DFT results

r2SCAN meta-GGA predicts that AgAu₅Zn₂ (No. 55) has a formation energy of -0.13 eV per atom.
r2SCAN meta-GGA predicts that K₂TbNpO₆ (No. 225) (remark: 4f levels left out) has an energy above hull of 14 meV/atom and a density of 6.07 g/cm³.
r2SCAN meta-GGA predicts that La₂RhGe₃ (No. 191) has a mean interband ε2 from 800 to 2500 nm of 21.
r2SCAN meta-GGA gives Ag₅Au₂Ge (No. 55) a plasma frequency of 5.83 eV, a rms Fermi velocity of 8.88 ×10⁵ m/s, a resistivity times mean free path of 13.6 ×10⁻¹⁶ Ω m², a lowest plasma frequency of 5.53 eV, a highest plasma frequency of 6.21 eV and a resistivity times mean free path along best axis of 12.6 ×10⁻¹⁶ Ω m².
r2SCAN+rVV10 gives CsGeICl₂ (No. 8) a formation energy of -1.36 eV per atom.
HSE06 hybrid DFT gives LiNb3Cl8 (Cmce) a theoretical least direct gap of 1.36 eV and a theoretical band gap with spin-orbit coupling of 1.35 eV.
r2SCAN meta-GGA gives Al₂(CN₂)₃ (No. 167) an elastic constant (C11) of 150 GPa, an elastic constant (C12) of 48.8 GPa, an elastic constant (C13) of 48.9 GPa, an elastic constant (C33) of 579 GPa, an elastic constant (C44) of 31.3 GPa and an elastic constant (C14) of -1.5 GPa.
r2SCAN meta-GGA predicts that La₂CuHfS₅ (No. 36) has a plasma frequency of 2.20 eV, a rms Fermi velocity of 4.62 ×10⁵ m/s, a resistivity times mean free path of 51.4 ×10⁻¹⁶ Ω m², a lowest plasma frequency of 0.57 eV, a highest plasma frequency of 3.31 eV and a resistivity times mean free path along best axis of 24.7 ×10⁻¹⁶ Ω m².
r2SCAN meta-GGA predicts that Sc₃Rh₂In₃ (No. 189) has a field gradient Vzz (In) of -10.4 ×10²¹ V/m², a field gradient's asymmetry (In) of 0.81, a quadrupole coupling size (In) of 195 MHz and a highest NQR line (In) of 30.7 MHz.
r2SCAN + spin-orbit coupling gives Na₄CoRh₃O₈ (No. 166) a valence spin splitting of 0.00 meV, a valence spin splitting coefficient α of 0.00 eV Å, a conduction spin splitting of 0.00 meV and a conduction spin splitting coefficient α of 0.00 eV Å.
r2SCAN+U+rVV10 predicts that RbKFe₂I₈ (No. 12) has a mean spins with what they induce (Fe) of 5 μB.
HSE06 hybrid DFT predicts that Rb₂Ce₂NpS₆ (No. 12) has a theoretical band gap of 2.35 eV.
r2SCAN+rVV10 predicts that Ba₃GeO (No. 74) has a volume of 30.4 Å³ per atom.
r2SCAN meta-GGA gives Na₂Pd₃S₄ (No. 70) a distance to the next valence band of 0.00 eV.
r2SCAN+rVV10 gives C₇H₁₆F₃NO₃S (No. 2) a mean Bader charge (C) of 0.33 e, a mean Bader charge (H) of 0.09 e, a mean Bader charge (O) of -1.40 e, a mean Bader charge (N) of -1.11 e, a mean Bader charge (S) of 3.51 e and a mean Bader charge (F) of -0.68 e.
r2SCAN meta-GGA predicts that HfPdCu2 (Pmmn) has a reflectance (450 nm) of 48 %, a reflectance (550 nm) of 48 %, a reflectance (633 nm) of 48 % and a reflectance (650 nm) of 48 %.